a freestanding HfO$_2$ membrane with (100) faces and 2 cation layers, derived from the polar oIII polymorph (Pca2_1) (polar axis [001], H$_2$O-covered surfaces (2 H$_2$O/25 Å² each)) was studied in r2SCAN+rVV10 (remark: not checked against measurements; sensitive to the arrangement of H), where its magnitude of the vacuum-level step across the film equals 0.00 eV.

a freestanding ZrO$_2$ membrane with (010) faces and 6 cation layers, derived from the polar oIII polymorph (Pca2_1) (polar axis [001], H$_2$O-covered surfaces (1 H$_2$O/27 Å² each)) was studied in LDA on r2SCAN+rVV10 geometries (remark: not checked against measurements; sensitive to the arrangement of H), where its magnitude of the vacuum-level step across the film equals 0.00 eV.

Within r2SCAN on r2SCAN+rVV10 geometries, a free-standing (010) film of 6 cation layers cut from polar orthorhombic (Pca21) Hf0.5Zr0.5O2 (polar axis c, Hf and Zr in alternate planes, with 1 H2O taken up on each face per 27 Å² cell) (remark: not checked against measurements; sensitive to the arrangement of H) is found to have a magnitude of the vacuum-level step across the film of 0.01 eV.